First-principles data

[RPBE ΔSCF on r2SCAN+rVV10 geometries] Ru(0001)-(2×2) with 0.25 ML of O in hcp sites, surface Ru atom (bonded to 9 Ru, and to N of the adsorbate; 1.2 Å below the adsorbate-free surface's top heavy atom) beside intact adsorbed N2, at a coverage of 0.99/nm²: core-level Ru 3d5/2 binding energy (from the Fermi level, calibrated to one measured line) = 279.78 eV, core-level Ru 3d5/2 binding-energy shift (relative to the substrate's own line) = -0.21 eV